Calculated properties

According to r²SCAN+rVV10, HCl on unpassivated, bare Ni(100) (undissociated, 1.04 molecules/nm²) (remark: at best metastable, as a reacted form is lower in r2SCAN+rVV10) has a shortest bond from adsorbate Cl to surface Ni of 2.33 Å and a largest change in Cl-H bond length on adsorption of 0.021 Å.
According to r²SCAN+rVV10, adsorbed Si2Cl6 on clean Pnma NiSi(010), with b the shortest cell edge (undissociated, 0.89 molecules/nm²) (remark: the thin slab distorts; the surface is metastable, as it has a lower form; at best metastable, as a reacted form is lower in r2SCAN+rVV10) has a shortest bond from adsorbate Cl to surface Ni of 2.56 Å, a largest change in Si-Cl bond length on adsorption of 0.034 Å and a largest change in Si-Si bond length on adsorption of 0.030 Å.